{"formula": "SrHgO2", "sg": "R-3m", "xc": "mTASK", "computed band gap [eV]": 3.91}
{"formula": "Ti6CoCu", "sg": "I4/mmm, tetragonal", "case": "(100) surface plane, 6.3 Å thick layer", "xc": "r2SCAN", "mean distance to the nearest neighbour [Å]": 2.549, "distance between the film's outermost nuclei [Å]": 4.375, "shortest distance between two atoms [Å]": 2.412}
{"formula": "Cs3K2AuAs2", "sg": "R-3m, rhombohedral", "xc": "HSE06", "lattice constant a [Å]": 6.072, "lattice constant c [Å]": 27.91}
{"formula": "MgCd3O4", "sg": "Cmmm, orthorhombic", "xc": "SevenNet-0 (machine-learned potential)", "volume [Å³ per atom]": 12.8}
{"formula": "HfTiSe4", "sg": "P-3m1, trigonal", "case": "niobium substituting for hafnium, 1/6 substitution", "xc": "rVV10", "density of states within about 0.4 eV of the Fermi level [states/eV per atom]": 0.382}
{"formula": "TlSbO4", "sg": "Cmmm, orthorhombic", "case": "(010) surface plane, 10.8 Å thick layer", "xc": "PBEsol", "surface energy [J/m²]": 0.40}
{"formula": "SrCaTa2N2O4", "sg": "Pm, monoclinic", "xc": "HSE06", "remark": "doubtful: it includes the strain energy of another functional's geometry", "energy of mixing from SrTaNO2 and CaTaNO2 in the Pmc21 structure [meV/atom]": 6.618}
{"formula": "Rb2YScS4", "sg": "P-3m1, trigonal", "case": "(11-20) surface plane, 9.8 Å thick layer", "xc": "HISS", "computed smallest direct gap [eV]": 3.406}